Computed values

The etch step *TiBr2 + HBr(g) → *TiBr2-Br + H (on 1 O), where Br is shared with Ti (HBr splitting its H-Br bond; once the site has reacted with 2 HBr) on clean (001) surface of anatase TiO2 (1.28 nm² cell) was studied in r²SCAN+rVV10 (remark: the reference surface relaxed to a lower form; the surface is metastable, as it has a lower form), where its interatomic Ti-Br distance in the activated complex (bond made by the reaction) equals 2.97 Å, its interatomic Br-H distance in the activated complex (bond cleaved by the reaction) equals 1.66 Å and its lower bound on the imaginary frequency of the transition state equals 848 cm-1.